Calculated properties

Formula	Symmetry	System	Functional	Real part of the refractive index at 589 nm (provided the direct gap exceeds the photon energy)	Refractive-index anisotropy Δn at 589 nm (when below the direct energy gap)
Rb2ZnO2	Cmcm	gap: HSE06, wavelength: 589, thickness: 500	r2SCAN with independent particles and HSE06's gap, at 589 nm	1.85	0.182
rhombohedral CsBrF6	No. 148	gap: own, wavelength: 589, thickness: 500	r2SCAN+rVV10 with independent particles and r2SCAN+rVV10's gap, at 589 nm	1.87	0.001
KCuThTeS2	Cmcm	gap: HSE06, wavelength: 589, thickness: 500	r2SCAN with independent particles and HSE06's gap, at 589 nm	2.59	0.425
monoclinic Hg3SnF6 (mercury tin fluoride)	No. 14	gap: G0W0, wavelength: 589, thickness: 500	r2SCAN with independent particles and G0W0's gap, at 589 nm	1.88	0.527
orthorhombic K2PdH2 (potassium palladium hydride)	No. 43	gap: HSE06, wavelength: 589, thickness: 500	r2SCAN with independent particles and HSE06's gap, at 589 nm	2.37	0.780
triclinic Ag2WO4 (silver tungsten oxide)	No. 1	gap: HSE06, wavelength: 589, thickness: 500	r2SCAN with independent particles and HSE06's gap, at 589 nm	2.25	0.055
orthorhombic Tl2BiF5 (thallium bismuth fluoride)	No. 38	gap: HSE06, wavelength: 589, thickness: 500	r2SCAN+rVV10 with independent particles and HSE06's gap, at 589 nm	1.97	0.181
monoclinic SrSeBr	No. 14	gap: HSE06, wavelength: 589, thickness: 500	r2SCAN with independent particles and HSE06's gap, at 589 nm	2.57	0.891
monoclinic KPO3	No. 14	gap: HSE06, wavelength: 589, thickness: 500	r2SCAN with independent particles and HSE06's gap, at 589 nm	1.54	0.022
monoclinic Ba2(O2)F2	No. 12	gap: HSE06, wavelength: 589, thickness: 500	r2SCAN with independent particles and HSE06's gap, at 589 nm	1.67	0.081
monoclinic LiCuO2 (lithium copper oxide)	No. 14	gap: HSE06, wavelength: 589, thickness: 500	r2SCAN+rVV10 with independent particles and HSE06's gap, at 589 nm	3.58	0.892
tetragonal AgHfF5 (silver hafnium fluoride)	No. 82	gap: HSE06, wavelength: 589, thickness: 500	PBEsol with independent particles and HSE06's gap, at 589 nm	1.49	0.056
Ca3Ga4MoO12	Ia-3	gap: HSE06, wavelength: 589, thickness: 500	r2SCAN with independent particles and HSE06's gap, at 589 nm	2.15	0.000
orthorhombic MgCl2 (magnesium chloride)	No. 62	gap: HSE06, wavelength: 589, thickness: 500	r2SCAN+rVV10 with independent particles and HSE06's gap, at 589 nm	1.74	0.019
Cs4Br9Cl3	Pm	gap: HSE06, wavelength: 589, thickness: 500	r2SCAN+rVV10 with independent particles and HSE06's gap, at 589 nm	2.11	0.758
monoclinic RbBe2F5 (rubidium beryllium fluoride)	No. 5	gap: HSE06, wavelength: 589, thickness: 500	r2SCAN with independent particles and HSE06's gap, at 589 nm	1.34	0.005
triclinic K3Si3B2O10Cl	No. 1	gap: HSE06, wavelength: 589, thickness: 500	r2SCAN with independent particles and HSE06's gap, at 589 nm	1.59	0.014
GaS	C2/m	gap: HSE06, wavelength: 589, thickness: 500	r2SCAN+rVV10 with independent particles and HSE06's gap, at 589 nm	2.58	0.267
tetragonal SeO2	No. 135	gap: HSE06, wavelength: 589, thickness: 500	r2SCAN+rVV10 with independent particles and HSE06's gap, at 589 nm	2.03	0.104
orthorhombic Ge7SiAs8Se8	No. 43	gap: HSE06, wavelength: 589, thickness: 500	r2SCAN+rVV10 with independent particles and HSE06's gap, at 589 nm	3.36	0.135
Rb3BN2	R-3c	gap: HSE06, wavelength: 589, thickness: 500	r2SCAN with independent particles and HSE06's gap, at 589 nm	1.90	0.136
monoclinic BaBO2(OH)	No. 14	gap: HSE06, wavelength: 589, thickness: 500	r2SCAN with independent particles and HSE06's gap, at 589 nm	1.72	0.120
(NH4)3Si4H8Cl3	P2	gap: HSE06, wavelength: 589, thickness: 500	r2SCAN+rVV10 with independent particles and HSE06's gap, at 589 nm	1.89	0.298
rhombohedral LiGeCl3	No. 148	gap: HSE06, wavelength: 589, thickness: 500	r2SCAN with independent particles and HSE06's gap, at 589 nm	1.84	0.029
Cs2ScInBr6	Fm-3m	gap: G0W0, wavelength: 589, thickness: 500	r2SCAN+rVV10 with independent particles and G0W0's gap, at 589 nm	1.89	0.000
monoclinic NaPa3O8 (sodium protactinium oxide)	No. 12	gap: HSE06, wavelength: 589, thickness: 500	r2SCAN+rVV10 with independent particles and HSE06's gap, at 589 nm	2.24	0.079
CsPb2Ta3O10	Amm2	gap: HSE06, wavelength: 589, thickness: 500	r2SCAN with independent particles and HSE06's gap, at 589 nm	2.18	0.022
monoclinic ScOF	-	gap: HSE06, wavelength: 589, thickness: 500	r2SCAN with independent particles and HSE06's gap, at 589 nm	1.84	0.114
Ba(N3)Cl	P21/m	gap: HSE06, wavelength: 589, thickness: 500	r2SCAN+rVV10 with independent particles and HSE06's gap, at 589 nm	1.91	0.598
tetragonal RbInSi2S6	No. 140	gap: HSE06, wavelength: 589, thickness: 500	r2SCAN+rVV10 with independent particles and HSE06's gap, at 589 nm	2.08	0.223
monoclinic Sr(N3)Cl	No. 11	gap: HSE06, wavelength: 589, thickness: 500	r2SCAN+rVV10 with independent particles and HSE06's gap, at 589 nm	1.91	0.639
hexagonal Na4ZnPBr3	No. 194	gap: HSE06, wavelength: 589, thickness: 500	r2SCAN with independent particles and HSE06's gap, at 589 nm	2.22	0.454